Calculated properties

Compound	Symmetry	System	observed	Theory	Result
monoclinic Mo$_{5}$S$_{3}$Se$_{7}$	Cm, no. 8	neutral Se self-interstitial (Se$_{i}$), 45 atoms per supercell	-	HSE06+D3(BJ)	calculated widest gap in the density of states around E$_{F}$ 1.425 eV; calculated highest occupied to lowest unoccupied eigenvalue gap 1.425 eV
beta-As$_{2}$Te$_{3}$	-	Ta incorporated on the As sublattice (Ta$_{As}$), 1-in-14 replacement	undoped As2Te3 (amorphous): optical gap 0.82 eV (298 K, Tauc extrapolation, optical absorption)	HSE06+D3(BJ)	calculated widest gap in the density of states around E$_{F}$ 0.363 eV; calculated highest occupied to lowest unoccupied eigenvalue gap 0.000 eV; net spin magnetisation per cell 2 μ_B; largest atomic spin magnetic moment 0.931 μ_B
monoclinic ZnInGeN$_{3}$	P2$_{1}$, no. 4	-	-	r2SCAN+D3(BJ)	calculated widest gap in the density of states around E$_{F}$ 1.265 eV; calculated highest occupied to lowest unoccupied eigenvalue gap 1.265 eV
monoclinic Ga$_{3}$PAsSb	P2$_{1}$, no. 4	-	-	r2SCAN+D3(BJ)	calculated widest gap in the density of states around E$_{F}$ 0.736 eV; calculated highest occupied to lowest unoccupied eigenvalue gap 0.736 eV
orthorhombic Ga$_{7}$BAs$_{4}$Sb$_{4}$	Amm2, no. 38	In incorporated on the Ga sublattice (In$_{Ga}$) (site 3 of 5), 1-in-14 replacement	-	HSE06 hybrid DFT	calculated widest gap in the density of states around E$_{F}$ 0.681 eV; calculated highest occupied to lowest unoccupied eigenvalue gap 0.681 eV
2H-YCuO$_{2}$	P6$_{3}$/mmc, no. 194	Si incorporated on the Cu sublattice (Si$_{Cu}$), 12.5% Si-doped	undoped YCuO2 (phase not stated): optical gap 3.5 eV	r2SCAN+D3(BJ)	calculated widest gap in the density of states around E$_{F}$ 0.769 eV; calculated highest occupied to lowest unoccupied eigenvalue gap 0.202 eV
tetragonal LiAgCl$_{2}$	I$\bar{4}$2d, no. 122	-	-	HISS	calculated widest gap in the density of states around E$_{F}$ 4.761 eV; calculated highest occupied to lowest unoccupied eigenvalue gap 4.761 eV
layered LiRhO$_{2}$	-	neutral Rh vacancy (V$_{Rh}$), 28 atoms per supercell	-	TPSS	calculated widest gap in the density of states around E$_{F}$ 1.256 eV; calculated highest occupied to lowest unoccupied eigenvalue gap 0.405 eV